Simulation summary

PBEsol on rescaled r2SCAN geometries gives an isolated [101̄0] nanowire with a diameter of 0.63 nm, made of MoP [P6̄m2, No. 187] (12 atoms per repeat, as Mo6P6) (remark: this method missed its lab check on elements' work functions; partly reconstructed from the ideal cut) a Φ of 4.46 eV. transition-state theory on optB88-vdW//r2SCAN+rVV10 gives the reaction N-H* + Hf(OiPr)4 → N-Hf(OiPr)3* + iPrOH (Hf(OiPr)4 = tetraisopropoxohafnium) at a full inhibitor layer of acetylacetone (enol) (bound by Hacac + NH2* → C5H7O2* + NH3; 3.4 per nm²), less one molecule per cell, on amorphous Si₃N₄ surface with 4.3 NH₂ nm⁻² and 4.3 NH nm⁻² (1.16 nm² cell, gas at 10 Pa) (remark: not checked against measurements; crowded by its periodic images; from a constrained structure, not a true saddle; its edge-sharing tetrahedra may be unusually reactive; one patch of a glass that a learned potential made; the slab has a lower form; with estimated vibrations) a log10(net TOF / s⁻¹) at 150 °C, without competing reactions of -20.3, a log10(net TOF / s⁻¹) at 250 °C, without competing reactions of -17.6 and a log10(net TOF / s⁻¹) at 350 °C, without competing reactions of -15.7. PBEsol on r2SCAN geometries gives interstitial Ir in a-SiN:H with 20 at.% H (Fermi level at mid-gap) (remark: not checked against measurements; the glass is a bond-switching model; no lower charge was tried; this method may prefer other sites) an equilibrium charge state of -1 e. ωB97M-V//ωB97X-D3(BJ) predicts that the gas-phase dissociative electron attachment e⁻ + HNEt2 → NHEt⁻ + C2H5 (parent molecule: diethylamine) (remark: not checked against measurements) has a reaction threshold energy from thermochemistry at 0 K of 2.91 eV. HSE06 at r2SCAN's lattice gives interstitial H in zinc-blende SiGe [F-43m] (an ordered alloy, charge -1, C3v symmetry) a H-Si bond distance at the defect in the 64-site cell with one k-point of 1.603 Å. HSE06 on r2SCAN geometries gives bulk GaN (P63mc) in which beryllium occupies 2.78% of the gallium positions (impurity density 1.2×10²¹ cm⁻³) (periodic array of neutral dopants, at the undoped r2SCAN lattice, no spin-orbit coupling) (remark: not checked against measurements) a free-hole count per dopant of 1 and a calculated undoped band-gap energy Eg0 of 3.199 eV. transition-state theory on rev-vdW-DF2//r2SCAN+rVV10 gives the reaction O-H* + SiMe3Cl → O-SiMe3* + HCl (SiMe3Cl = chlorotrimethylsilane) on amorphous SiO2 with 4.1 OH per nm² (1.45 nm² cell, gas at 10 Pa) (remark: not checked against measurements; one patch of a glass that a learned potential made; the slab has a lower form) an Ea for desorption of the gaseous product (Arrhenius, 250 °C) of 0.25 eV and a log10 of the desorption rate constant of the gaseous product in s⁻¹ at 250 °C of 13.0. r2SCAN meta-GGA predicts that a vacancy of Si next to a vacancy of Si in diamond cubic Si [Fd-3m] (net spin 1 μB at charge +1 and 0 μB at charge 0) (remark: may be a broken-symmetry spin state; such energies were too low in their lab check) has a vertical emission energy for radiative electron capture at charge state +1 of 0.68 eV and an E_opt (vertical), hole photoionization to the valence band from charge +1 of 0.10 eV.